{"formula": "the reaction ScI3* → ScI2* + I* on Al/Sc-terminated Al3Sc(111) precovered with 16.4 Al per nm²", "case": "1.16 nm² cell", "xc": "rev-vdW-DF2", "remark": "the barrier may be too high, as the path starts above the reactants' lowest state; the saddle has no imaginary mode on a rigid slab; the surface itself rearranges; the saddle is mainly another motion than the bond's breaking", "length of the breaking Sc-I bond in the transition state [Å]": 4.75, "ΔE_ZPE‡ for the forward reaction [eV]": 0.00}